Calculated properties

1. MgZn [Pm-3m], same cell size and shape as AgZn: DFT-PBEsol density of states within about 0.2 eV of the Fermi energy 0.289 states/eV per atom, mean magnitude of the group velocity on the Fermi surface 12.62 10⁵ m/s
2. NbMo [R-3m]: WC density of states within about 0.2 eV of the Fermi energy 0.902 states/eV per atom
3. Pb₄C₃Ge [P-4m2], P = 6 GPa: DFT (r2SCAN) density of states within about 0.2 eV of the Fermi energy 0.182 states/eV per atom
4. TaV₃C₄ [Pm-3m]: DFT (LDA) density of states within about 0.2 eV of the Fermi energy 0.538 states/eV per atom
5. V2SnGeH2 [Pmm2]: DFT (LDA) density of states within about 0.2 eV of the Fermi energy 0.514 states/eV per atom
6. IrPtNiAl₃ [P4mm]: DFT-PBEsol density of states within about 0.2 eV of the Fermi energy 0.312 states/eV per atom, isotropically averaged Drude plasma energy 5.289 eV, Drude plasma frequency for light polarized in the basal plane 5.386 eV, ω_p ∥ c 5.092 eV, direction-averaged ρλ 12.71 10⁻¹⁶ Ω m², basal-plane ρλ 11.72 10⁻¹⁶ Ω m²
7. tungsten semicarbide (W₂C) [P-31m], +2.4% isotropic strain within the (10-10) plane: DFT (LDA) density of states within about 0.2 eV of the Fermi energy 0.617 states/eV per atom
8. TiNbSi2 [Cmmm], +2.4% biaxial strain in the (001) plane: WC density of states within about 0.2 eV of the Fermi energy 0.516 states/eV per atom
9. TaCuAl₂ [I4/mmm]: TPSS density of states within about 0.2 eV of the Fermi energy 1.081 states/eV per atom, mean magnitude of the group velocity on the Fermi surface 2.782 10⁵ m/s
10. CoNiSi₂ [Pmm2]: DFT-PBE density of states within about 0.2 eV of the Fermi energy 0.371 states/eV per atom, mean magnitude of the group velocity on the Fermi surface 3.902 10⁵ m/s, spin polarization ratio near the Fermi energy -25.51 %, largest atomic spin magnetic moment 0.329 Bohr magnetons
11. PtAu [P-6m2]: DFT (r2SCAN) (remark: doubtful) density of states within about 0.2 eV of the Fermi energy 0.459 states/eV per atom
12. MnCoSeTe [P3m1], uniaxial strain ∥ [0001]: +1%: DFT-PBEsol density of states within about 0.2 eV of the Fermi energy 0.813 states/eV per atom, mean magnitude of the group velocity on the Fermi surface 3.075 10⁵ m/s, spin polarization ratio near the Fermi energy -7.23 %, largest atomic spin magnetic moment 3.330 Bohr magnetons, strain energy 0.310 meV per atom, uniaxial stress (tension positive) 0.684 GPa
13. TiGe [P6₃/mmc]: DFT-PBEsol density of states within about 0.2 eV of the Fermi energy 0.281 states/eV per atom
14. Fe₂Pt₃Pd₃ [P4mm], same cell size and shape as Fe₂Pt₃Ni₃: DFT-PBE density of states within about 0.2 eV of the Fermi energy 0.949 states/eV per atom, spin polarization ratio near the Fermi energy -43.60 %, largest atomic spin magnetic moment 3.059 Bohr magnetons
15. cobalt monosilicide (CoSi) [Fm-3m]: DFT (LDA) density of states within about 0.2 eV of the Fermi energy 0.721 states/eV per atom, mean magnitude of the group velocity on the Fermi surface 4.434 10⁵ m/s
16. RuCoSi₄ [R-3m], P = 8 GPa: DFT-PBE density of states within about 0.2 eV of the Fermi energy 0.342 states/eV per atom